{"formula": "Sr2Pd3Sn", "sg": "R-3m", "xc": "DFT-r2SCAN", "B0 [GPa]": 78}